Relaxed structures from a DFT study of Au on Ga's site at the Ga core of the perfect 60° dislocation in GaAs (F-43m)

They can include metastable forms and reference structures, such as a clean host or a free molecule. Learned potentials proposed many of the starting structures, and made any amorphous part.

The defect in the dipole's cell (As288AuGa287), relaxed in r2SCAN:
576
Lattice="18.9511 -19.7375 -0.8986 22.6495 19.7375 0.508 0 0 16.0337" pbc="T T T"
As 24.819 -0.442 -0.237
As 23.008 -3.726 -0.01
Ga 18.332 -2.882 -0.021
Ga 25.311 -2.882 -0.001
As 20.864 -7.025 0.104
Ga 23.166 -6.196 0.104
As 16.093 -3.746 0.085
As 20.648 -16.868 0.226
Ga 23.039 -16.066 0.234
As 25.604 -10.29 0.209
Ga 20.923 -9.495 0.179
As 27.945 -6.929 0.184
Ga 16.258 -6.185 0.229
As 30.33 -3.441 0.181
Ga 16.123 -16.034 0.282
As 16.274 -13.581 0.344
As 23.218 -13.616 0.284
Ga 25.565 -12.78 0.255
Ga 18.58 -12.744 0.283
As 18.606 -10.289 0.286
Ga 27.95 -9.449 0.255
Ga 30.289 -5.998 0.259
Ga 14.036 -9.473 0.426
As 14.003 -7.052 0.402
Ga 11.642 -3.015 0.42
As 11.136 -0.64 0.384
As 11.761 -10.288 0.537
Ga 32.872 -2.74 0.494
Ga 9.473 -6.368 0.629
As 7.16 -7.05 0.734
As 40.425 -0.436 0.674
As 33.498 -0.319 0.743
Ga 35.911 0.446 0.702
As 9.469 -3.986 0.75
As 36.46 2.868 0.849
Ga 5.168 -2.859 0.883
Ga 32.138 3.969 1.016
Ga 34.443 7.044 0.976
As 5.707 -0.445 1.082
Ga 8.132 0.328 1.07
Ga 1.198 0.439 1.06
As 8.826 2.739 1.14
As 32.13 6.357 1.07
As 29.902 3.109 1.15
As 11.32 6 1.245
Ga 27.563 7.075 1.246
Ga 29.814 10.281 1.174
Ga 11.359 3.449 1.262
Ga 13.654 6.924 1.32
As 13.662 9.445 1.267
As 27.522 9.495 1.264
Ga 16.005 10.272 1.344
Ga 25.33 13.589 1.347
Ga 25.445 3.74 1.413
As 18.408 6.151 1.402
As 25.315 6.186 1.355
Ga 20.713 6.982 1.401
As 20.672 9.443 1.375
Ga 22.976 10.282 1.354
As 23.027 12.738 1.385
As 16.064 12.76 1.351
Ga 18.424 13.558 1.398
As 25.5 16.041 1.428
As 14.442 -0.541 1.539
As 16.253 2.835 1.453
As 23.211 2.856 1.5
Ga 18.555 3.685 1.484
As 18.62 16.022 1.462
Ga 20.995 16.865 1.473
As 21.362 -0.448 1.737
Ga 16.673 0.386 1.656
Ga 23.617 0.416 1.723
As 28.273 -0.361 1.768
As 19.518 -3.73 1.997
As 26.599 -3.663 2.048
Ga 21.792 -2.892 1.964
As 24.382 -6.987 2.132
Ga 19.701 -6.19 2.111
Ga 14.928 -2.924 2.072
Ga 28.943 -2.776 2.112
Ga 30.267 0.901 2.07
Ga 19.54 -16.022 2.237
As 22.091 -10.28 2.215
Ga 24.421 -9.465 2.2
As 17.418 -7.016 2.226
Ga 26.708 -6.146 2.166
As 17.202 -16.881 2.272
As 19.712 -13.565 2.281
Ga 22.045 -12.745 2.254
As 29.122 -10.322 2.279
Ga 17.483 -9.462 2.3
As 31.473 -6.887 2.296
Ga 15.183 -12.727 2.363
As 15.195 -10.293 2.396
Ga 12.866 -6.258 2.422
Ga 33.851 -6.122 2.449
As 12.745 -3.846 2.405
As 34.013 -3.637 2.505
Ga 10.629 -9.518 2.563
As 10.61 -7.12 2.609
Ga 36.45 -2.861 2.573
As 36.969 -0.43 2.694
Ga 39.352 0.424 2.687
Ga 6.072 -6.208 2.762
Ga 8.457 -3.095 2.796
Ga 32.569 0.731 2.793
As 6.155 -3.778 2.864
Ga 35.464 3.791 2.873
As 33.172 3.086 2.988
As 35.541 6.213 2.958
As 9.044 -0.729 3.096
As 2.269 -0.418 3.059
Ga 4.652 0.419 3.093
As 5.218 2.838 3.131
Ga 7.661 3.612 3.142
Ga 30.997 7.116 3.099
Ga 28.761 3.905 3.171
As 7.771 6.103 3.164
As 28.718 6.312 3.234
Ga 10.147 6.887 3.229
As 30.958 9.517 3.161
Ga 12.49 10.319 3.247
As 12.67 2.706 3.303
As 14.883 6.124 3.346
Ga 26.395 10.307 3.285
As 26.423 12.742 3.335
Ga 13.143 0.236 3.421
As 26.599 2.913 3.423
Ga 14.989 3.638 3.413
As 21.885 6.159 3.41
Ga 17.21 6.967 3.392
Ga 24.163 7.007 3.363
As 17.186 9.444 3.355
As 24.114 9.456 3.351
Ga 19.513 10.265 3.378
As 19.572 12.73 3.399
Ga 21.9 13.566 3.399
Ga 24.431 16.889 3.449
As 19.767 2.856 3.513
Ga 22.04 3.702 3.488
As 22.095 16.023 3.467
As 17.897 -0.449 3.702
Ga 20.157 0.408 3.7
Ga 27.042 0.496 3.72
As 24.822 -0.436 3.771
As 23.013 -3.713 4.001
Ga 18.336 -2.885 3.981
Ga 25.318 -2.874 4.008
As 20.873 -6.996 4.137
Ga 23.181 -6.179 4.123
As 16.098 -3.754 4.089
As 20.648 -16.857 4.234
Ga 23.03 -16.03 4.226
As 25.613 -10.279 4.215
Ga 20.935 -9.456 4.223
As 27.957 -6.922 4.196
Ga 16.27 -6.194 4.231
As 30.335 -3.435 4.189
Ga 16.127 -16.03 4.29
As 23.195 -13.561 4.26
Ga 25.56 -12.77 4.257
Ga 18.588 -12.737 4.295
As 18.628 -10.282 4.3
Ga 27.959 -9.441 4.262
Ga 30.299 -5.993 4.27
As 16.281 -13.577 4.353
Ga 14.077 -9.477 4.418
As 14.012 -7.055 4.405
Ga 11.639 -3.013 4.428
As 11.135 -0.638 4.391
As 11.791 -10.286 4.537
Ga 32.875 -2.738 4.502
Ga 9.471 -6.367 4.638
As 7.159 -7.05 4.743
As 40.426 -0.433 4.683
Ga 35.915 0.448 4.71
As 9.467 -3.985 4.759
As 33.503 -0.317 4.751
Ga 5.167 -2.864 4.896
As 36.464 2.871 4.857
Ga 32.141 3.973 5.025
Ga 34.449 7.046 4.984
As 5.71 -0.451 5.099
Ga 8.134 0.326 5.08
Ga 1.198 0.445 5.068
As 32.136 6.361 5.079
As 8.829 2.736 5.15
As 29.905 3.114 5.158
Ga 29.813 10.281 5.186
Ga 11.362 3.448 5.271
As 11.324 5.999 5.252
Ga 13.658 6.924 5.327
Ga 27.564 7.076 5.255
As 13.669 9.445 5.269
As 27.521 9.496 5.275
Ga 16.01 10.273 5.349
Ga 25.447 3.743 5.421
As 18.408 6.153 5.41
As 25.316 6.188 5.364
Ga 20.713 6.983 5.409
As 20.671 9.444 5.384
Ga 22.974 10.282 5.363
As 23.026 12.738 5.394
As 16.065 12.761 5.358
Ga 18.424 13.559 5.406
Ga 25.329 13.589 5.357
As 25.499 16.04 5.439
As 14.442 -0.541 5.543
As 16.252 2.84 5.458
As 23.212 2.861 5.508
Ga 18.556 3.687 5.491
As 18.621 16.023 5.471
Ga 20.995 16.867 5.482
As 21.363 -0.44 5.745
Ga 16.669 0.394 5.654
Ga 23.62 0.421 5.732
As 28.277 -0.356 5.776
As 19.516 -3.712 6.007
Ga 21.793 -2.882 5.975
As 24.392 -6.977 6.146
Ga 19.703 -6.168 6.135
As 26.604 -3.657 6.058
Ga 14.927 -2.926 6.073
Ga 28.948 -2.771 6.121
Ga 30.271 0.905 6.075
Ga 19.543 -16.011 6.248
As 22.105 -10.261 6.234
Ga 24.436 -9.455 6.21
As 17.424 -7.009 6.237
Ga 26.718 -6.138 6.177
As 17.206 -16.876 6.282
As 19.717 -13.553 6.296
Ga 22.051 -12.727 6.266
As 29.144 -10.32 6.275
Ga 17.507 -9.454 6.324
As 31.48 -6.885 6.305
Ga 15.193 -12.724 6.375
As 15.216 -10.289 6.407
Ga 12.867 -6.26 6.423
As 12.745 -3.848 6.409
Ga 33.856 -6.12 6.458
As 34.015 -3.635 6.514
Ga 10.647 -9.518 6.562
As 10.612 -7.121 6.614
Ga 36.452 -2.858 6.582
As 36.971 -0.428 6.703
Ga 39.355 0.429 6.696
Ga 6.072 -6.211 6.772
Ga 8.457 -3.096 6.806
Ga 32.572 0.733 6.799
As 6.157 -3.782 6.874
Ga 35.468 3.793 6.882
As 33.176 3.088 6.997
As 35.549 6.216 6.966
As 9.047 -0.73 7.106
As 2.268 -0.409 7.069
Ga 4.647 0.436 7.096
As 5.208 2.865 7.129
Ga 7.659 3.617 7.146
Ga 31.002 7.118 7.107
Ga 28.764 3.907 7.18
As 7.771 6.107 7.164
As 28.722 6.314 7.242
Ga 10.149 6.889 7.233
As 30.97 9.518 7.167
Ga 12.504 10.321 7.25
As 12.671 2.705 7.312
Ga 26.392 10.306 7.294
As 26.423 12.741 7.344
Ga 13.145 0.235 7.428
As 26.601 2.916 7.431
Ga 14.989 3.637 7.422
As 14.883 6.123 7.356
As 21.885 6.162 7.419
Ga 17.209 6.967 7.4
Ga 24.163 7.007 7.371
As 17.183 9.445 7.365
As 24.112 9.456 7.36
Ga 19.51 10.265 7.388
As 19.571 12.731 7.408
Ga 21.899 13.567 7.408
As 19.768 2.862 7.521
Ga 22.041 3.706 7.496
As 22.095 16.026 7.477
Ga 24.43 16.894 7.459
As 17.89 -0.422 7.704
Ga 20.158 0.415 7.707
Ga 27.046 0.5 7.728
As 24.826 -0.43 7.779
As 23.016 -3.704 8.009
Ga 25.321 -2.869 8.017
Ga 18.321 -2.846 7.973
Ga 23.184 -6.17 8.134
As 16.095 -3.745 8.092
As 20.647 -16.843 8.249
Ga 23.03 -16.017 8.238
As 25.669 -10.279 8.194
As 20.872 -6.975 8.151
As 27.967 -6.918 8.205
Ga 16.261 -6.185 8.234
As 30.339 -3.432 8.198
Ga 16.133 -16.024 8.302
As 23.2 -13.545 8.272
Ga 25.569 -12.767 8.261
Ga 18.599 -12.719 8.316
As 18.658 -10.265 8.332
Ga 20.976 -9.435 8.27
Ga 27.993 -9.438 8.257
Ga 30.304 -5.989 8.278
As 16.292 -13.569 8.365
Ga 14.084 -9.473 8.423
As 14.007 -7.053 8.41
Ga 11.643 -3.016 8.435
As 11.138 -0.641 8.4
As 11.796 -10.285 8.546
Ga 32.877 -2.735 8.511
Ga 9.473 -6.368 8.645
As 40.427 -0.428 8.693
Ga 35.916 0.451 8.719
As 7.161 -7.051 8.751
As 9.469 -3.986 8.767
As 33.504 -0.314 8.76
Ga 5.167 -2.858 8.9
As 36.469 2.874 8.866
Ga 32.144 3.973 9.032
Ga 34.455 7.047 8.992
As 5.709 -0.443 9.098
Ga 8.135 0.329 9.087
Ga 1.198 0.456 9.08
As 32.139 6.361 9.088
As 8.827 2.74 9.155
As 29.906 3.115 9.167
Ga 29.814 10.28 9.19
Ga 11.36 3.45 9.278
As 11.322 6.002 9.26
Ga 13.655 6.925 9.335
Ga 27.564 7.076 9.263
As 13.663 9.446 9.282
As 27.522 9.496 9.281
Ga 25.448 3.743 9.43
As 18.407 6.154 9.419
As 25.316 6.188 9.372
Ga 20.712 6.983 9.418
As 20.67 9.444 9.393
Ga 16.006 10.273 9.361
Ga 22.973 10.282 9.371
As 23.026 12.739 9.402
As 16.064 12.762 9.368
Ga 18.424 13.56 9.415
Ga 25.329 13.59 9.364
As 25.5 16.041 9.446
As 16.252 2.839 9.471
As 23.213 2.864 9.517
Ga 18.555 3.688 9.5
As 18.621 16.025 9.48
Ga 20.995 16.87 9.491
As 14.442 -0.54 9.554
Ga 16.67 0.392 9.671
Ga 23.622 0.424 9.739
As 21.365 -0.431 9.753
As 28.277 -0.355 9.785
As 19.496 -3.648 9.993
Ga 21.794 -2.874 9.981
As 24.402 -6.981 10.146
Ga 19.67 -6.082 10.103
As 26.606 -3.655 10.065
Ga 14.93 -2.924 10.082
Ga 28.951 -2.769 10.13
Ga 30.271 0.908 10.089
As 22.209 -10.217 10.24
Ga 24.504 -9.462 10.178
As 17.415 -6.992 10.238
Ga 26.721 -6.135 10.184
As 17.212 -16.866 10.294
Ga 19.549 -15.985 10.265
As 19.733 -13.517 10.321
Ga 22.07 -12.678 10.29
As 29.129 -10.319 10.297
Ga 17.52 -9.434 10.349
As 31.477 -6.886 10.316
Ga 15.198 -12.718 10.385
As 15.218 -10.283 10.419
Ga 12.867 -6.261 10.434
As 12.748 -3.848 10.418
Ga 33.853 -6.121 10.468
As 34.014 -3.635 10.522
Ga 10.637 -9.519 10.566
As 10.611 -7.121 10.622
Ga 36.451 -2.857 10.591
As 36.973 -0.426 10.711
Ga 39.357 0.435 10.706
Ga 6.072 -6.208 10.778
Ga 8.459 -3.095 10.812
Ga 32.573 0.734 10.809
As 6.157 -3.778 10.879
Ga 35.471 3.795 10.891
As 33.178 3.089 11.005
As 35.552 6.218 10.976
As 9.047 -0.729 11.113
As 2.27 -0.412 11.073
Ga 4.65 0.433 11.099
As 5.212 2.859 11.13
Ga 30.998 7.114 11.114
Ga 7.66 3.619 11.154
Ga 28.761 3.901 11.188
As 7.769 6.109 11.174
As 28.718 6.309 11.25
Ga 10.146 6.89 11.243
As 30.963 9.516 11.172
As 12.669 2.706 11.32
Ga 12.494 10.319 11.266
Ga 26.393 10.306 11.301
Ga 13.145 0.236 11.438
As 26.596 2.908 11.44
Ga 14.987 3.639 11.432
As 14.881 6.125 11.364
As 21.884 6.16 11.428
Ga 17.208 6.967 11.41
Ga 24.162 7.006 11.38
As 17.182 9.445 11.375
As 24.113 9.456 11.368
Ga 19.51 10.265 11.397
As 19.571 12.731 11.417
As 26.424 12.742 11.351
Ga 21.899 13.567 11.416
As 19.766 2.859 11.53
Ga 22.04 3.703 11.506
As 22.095 16.025 11.484
Ga 24.43 16.892 11.464
As 17.892 -0.434 11.724
Ga 20.157 0.411 11.718
Ga 27.041 0.488 11.738
As 24.816 -0.441 11.787
As 23.001 -3.723 12.013
Ga 18.328 -2.866 12.007
Ga 25.314 -2.885 12.024
As 20.8 -6.938 12.066
Ga 23.142 -6.213 12.115
As 16.094 -3.746 12.105
As 20.651 -16.856 12.25
Ga 23.035 -16.031 12.238
As 25.623 -10.282 12.233
As 27.956 -6.926 12.215
Ga 16.263 -6.186 12.248
As 30.334 -3.437 12.208
Ga 16.131 -16.022 12.31
As 23.204 -13.569 12.276
Ga 25.564 -12.771 12.274
Ga 18.601 -12.683 12.34
Au 20.952 -9.428 12.266
Ga 27.961 -9.447 12.285
Ga 30.296 -5.995 12.288
As 16.292 -13.564 12.377
As 18.575 -10.227 12.407
Ga 14.062 -9.475 12.426
As 14.006 -7.053 12.421
Ga 11.643 -3.016 12.444
As 11.138 -0.641 12.409
As 11.778 -10.287 12.548
Ga 32.875 -2.738 12.519
Ga 9.472 -6.369 12.653
As 40.426 -0.432 12.699
Ga 35.916 0.45 12.727
As 7.16 -7.05 12.758
As 9.469 -3.986 12.774
As 33.504 -0.317 12.768
Ga 5.168 -2.858 12.908
As 36.467 2.874 12.875
Ga 32.139 3.969 13.04
Ga 34.447 7.045 12.998
As 5.709 -0.444 13.105
Ga 8.134 0.329 13.095
Ga 1.198 0.447 13.083
As 32.132 6.358 13.095
As 8.826 2.741 13.164
As 29.903 3.107 13.174
Ga 29.813 10.28 13.198
Ga 11.359 3.45 13.287
As 11.32 6.002 13.269
Ga 13.654 6.924 13.345
Ga 27.562 7.074 13.271
As 13.662 9.445 13.293
As 27.521 9.494 13.289
Ga 25.444 3.738 13.438
As 18.407 6.152 13.428
As 25.314 6.184 13.38
Ga 20.712 6.982 13.427
As 20.671 9.444 13.401
Ga 16.004 10.272 13.37
Ga 22.974 10.282 13.379
As 23.027 12.739 13.41
As 16.064 12.761 13.377
Ga 18.423 13.559 13.424
Ga 25.33 13.59 13.372
As 16.251 2.839 13.48
As 23.209 2.855 13.525
Ga 18.555 3.686 13.51
As 18.62 16.024 13.488
As 25.501 16.041 13.453
Ga 20.995 16.868 13.498
As 14.442 -0.54 13.564
Ga 16.67 0.391 13.683
Ga 23.616 0.413 13.75
As 21.359 -0.448 13.762
As 28.27 -0.366 13.794
As 19.508 -3.719 14.025
Ga 21.788 -2.896 13.99
As 24.354 -7.016 14.145
Ga 19.686 -6.192 14.12
As 26.591 -3.674 14.073
Ga 14.929 -2.924 14.094
Ga 28.938 -2.783 14.137
Ga 30.266 0.896 14.09
Ga 24.388 -9.503 14.214
Ga 26.687 -6.162 14.185
As 17.2 -16.885 14.299
Ga 19.537 -16.029 14.264
As 19.718 -13.578 14.314
Ga 22.072 -12.82 14.323
As 22.091 -10.404 14.262
As 29.125 -10.322 14.309
As 17.4 -7.005 14.261
As 31.475 -6.888 14.324
Ga 15.176 -12.728 14.39
As 15.135 -10.295 14.443
Ga 17.401 -9.453 14.361
Ga 12.867 -6.261 14.445
As 12.747 -3.848 14.428
Ga 33.852 -6.122 14.476
As 34.012 -3.637 14.531
Ga 10.636 -9.519 14.577
As 10.61 -7.121 14.631
Ga 36.449 -2.861 14.599
As 36.968 -0.43 14.72
Ga 39.35 0.422 14.713
Ga 6.073 -6.208 14.786
Ga 8.459 -3.095 14.821
Ga 32.568 0.728 14.815
As 6.157 -3.778 14.887
Ga 35.461 3.788 14.898
As 33.17 3.083 15.013
As 35.535 6.209 14.983
As 9.046 -0.729 15.121
As 2.269 -0.414 15.081
Ga 4.65 0.431 15.108
As 5.21 2.855 15.141
Ga 30.997 7.115 15.122
Ga 7.658 3.615 15.165
Ga 28.761 3.901 15.196
As 7.768 6.106 15.186
As 30.962 9.517 15.18
As 12.668 2.706 15.329
As 28.718 6.309 15.258
Ga 10.144 6.887 15.254
Ga 12.491 10.318 15.276
Ga 26.394 10.306 15.309
Ga 13.143 0.236 15.447
As 26.597 2.909 15.448
Ga 14.988 3.638 15.442
As 14.881 6.124 15.373
As 21.884 6.157 15.435
Ga 17.208 6.966 15.418
Ga 24.162 7.005 15.388
As 17.182 9.444 15.383
As 24.114 9.455 15.376
Ga 19.51 10.265 15.405
As 19.571 12.731 15.425
As 26.424 12.741 15.359
Ga 21.9 13.566 15.424
As 19.766 2.855 15.538
Ga 22.039 3.7 15.514
As 22.095 16.024 15.492
Ga 24.431 16.891 15.472
As 17.895 -0.445 15.731
Ga 20.156 0.405 15.727
Ga 27.039 0.491 15.746
